Calculated properties

silicon vacancy close to the interface between a SiO₂ overlayer and 4H-SiC(11̄00), in 4H-SiC at 1.0 Å from interface 1, a (3C, 1O)-coordinated site / r2SCAN (remark: one site in one model; one charge is only metastable; the defect moves or rebonds away from this site; includes a wider rearrangement of the stack; its rebonding leaves an atom further out short of a bond; not converged with the cell's size; the same calculation in HSE06 missed its lab check) / defect level (-1/-2) above E_V of 4H-SiC: 3.38 eV
silicon vacancy close to the interface between an Al₂O₃ overlayer and 4H-SiC(0001), Si-terminated (0001) 4H-SiC/Al₂O₃ interface 1, site 5.9 Å from it on the 4H-SiC side, bonded to 4 C / HSE06 (remark: one site in one model; this method missed its lab check) / defect level (-1/-2) above E_V of 4H-SiC: 2.40 eV / ε(-1/-2) relative to the conduction band minimum of 4H-SiC, measured downward: 0.73 eV / E_t − E_v (-1/-2), a-Al₂O₃: 3.90 eV / depth of the (-1/-2) defect level below the conduction band edge of amorphous Al₂O₃: 1.54 eV / defect level (-2/-3) above E_V of 4H-SiC: 2.69 eV / ε(-2/-3) relative to the conduction band minimum of 4H-SiC, measured downward: 0.45 eV